Simulation summary

HSE06 ΔSCF on r2SCAN+rVV10 geometries run on hydroxylated (-111) surface of monoclinic HfO2 with 2.3 terminal and 2.3 bridging OH groups per nm², O atom (bonded to H and C; donating an H bond to O) of intact adsorbed acetic acid, coverage 0.76 per nm² (remark: its lab check passed, but had no case like this; at best metastable, as a reacted form is lower) finished: binding energy E_b of the oxygen 1s level with respect to the vacuum level of the surface without adsorbates (calibrated to one measured line) = 538.26 eV, O 1s core-level shift with respect to the substrate line = 3.06 eV
HSE06 ΔSCF on r2SCAN+rVV10 geometries run on amorphous Al2O3 with 7.2 OH groups/nm², O atom (bonded to H and Si, and to Al of the surface) of intact adsorbed SiMe3(OH), coverage 0.90 per nm² (remark: its lab check passed, but had no case like this; one small patch, and a learned potential made the glass; the surface is metastable, as it has a lower form) finished: binding energy E_b of the oxygen 1s level with respect to the vacuum level of the surface without adsorbates (calibrated to one measured line) = 539.05 eV, O 1s core-level shift with respect to the substrate line = 3.06 eV
PBEsol ΔSCF on r2SCAN+rVV10 geometries run on low-cristobalite SiO2 (101) facet terminated by single silanols at 4.9/nm², O atom (in C8H19N2OW; bonded to H and W; accepting an H bond from O, donating an H bond to O) of the adsorbed product of the step O-W(NtBu)2(NMe2)* + H2O → O-W(NtBu)2(OH)* + HNMe2 (earlier: W(NtBu)2(NMe2)2 binds at O-H and loses NMe2 as HNMe2), coverage 0.61 per nm² (remark: its lab check passed, but had no case like this; the product may have lower forms) finished: binding energy E_b of the oxygen 1s level with respect to the vacuum level of the surface without adsorbates (calibrated to one measured line) = 537.61 eV, O 1s core-level shift with respect to the substrate line = -0.34 eV
r2SCAN ΔSCF on r2SCAN+rVV10 geometries run on amorphous InGaZnO4 with 6.9 OH groups/nm², O atom (in C6H15O3Si; bonded to C and Si) of the adsorbed product of the step O-H* + Si(OEt)4 → O-Si(OEt)3* + EtOH, coverage 0.86 per nm² (remark: its lab check passed, but had no case like this; one small patch, and a learned potential made the glass; the surface is metastable, as it has a lower form; the product may have lower forms) finished: binding energy E_b of the oxygen 1s level with respect to the vacuum level of the surface without adsorbates (calibrated to one measured line) = 536.83 eV, O 1s core-level shift with respect to the substrate line = 2.28 eV, initial-state term of ΔE_B(O 1s) relative to the substrate line = 0.48 eV, screening component of the substrate-referenced oxygen 1s binding-energy shift = 1.80 eV
HSE06 ΔSCF on r2SCAN+rVV10 geometries run on Si(100)-(2×1):H with H–Si–Si–H dimers, O atom (bonded to 2 Si of the surface; accepting an H bond from O) of reacted H2O2 (split into O (on Si) and H2O (with no bond to the surface)), coverage 0.85 per nm² (remark: other products may be lower) finished: binding energy E_b of the oxygen 1s level with respect to the vacuum level of the surface without adsorbates (calibrated to one measured line) = 536.10 eV